AlS (P2/m) by r²SCAN -> G 16 GPa, modulus of elasticity 42 GPa